DFT results

an interstitial fluorine impurity just beneath the (100) face of copper (F coverage 5.1 atoms/nm² (3 per cell), most weakly bound atom at its most stable site 2.15–4.3 Å below the surface, the rest staying adsorbed) was studied in RPBE on rescaled rev-vdW-DF2 geometries (remark: the same calculation in rev-vdW-DF2 missed its lab check on pure metals; metastable, as a structure with another adatom moved lies lower), where its energy relative to the F adatom equals 2.81 eV.
Within r2SCAN+rVV10 on rescaled rev-vdW-DF2 geometries, interstitial fluorine just below the silicon-terminated (110) surface of Mo3Si (F coverage 4.4 atoms/nm² (3 per cell), most weakly bound atom at its most stable site 2.15–4.3 Å below the surface, the rest staying adsorbed) (remark: the same calculation in rev-vdW-DF2 missed its lab check on pure metals) is found to have an energy relative to the F adatom of 5.40 eV.
Within RPBE on rescaled rev-vdW-DF2 geometries, interstitial fluorine just below the aluminum-terminated (110) surface of Al3Ti (4 F adatoms per cell (5.7 nm⁻²), the most weakly bound one moved to its preferred subsurface site no deeper than 2.15 Å while the rest remain adsorbed) (remark: the same calculation in rev-vdW-DF2 missed its lab check on pure metals) is found to have an energy relative to the F adatom of 1.77 eV.
fluorine interstitial in the subsurface region of tetragonal WSi2(112) (Si-terminated) (F coverage 4.8 atoms/nm² (4 per cell), most weakly bound atom at its most stable site 2.15–4.3 Å below the surface, the rest staying adsorbed) was studied in rev-vdW-DF2 (remark: this method missed its lab check on pure metals; metastable, as a structure with a displaced host atom lies lower), where its energy relative to the F adatom equals 5.86 eV.